DFT results

Calculations on fcc Rh Σ5 (310)[001] symmetric tilt grain boundary with W segregant (taking the place of rhodium atoms, 4.38 solute atoms per square nanometre) with r2SCAN yield a minimum W-Rh distance of 2.62 Å, a Bader charge on the tungsten solute of 1.21 e and a segregation-induced normal expansion of the grain boundary, relative to the undecorated boundary of 0.04 Å.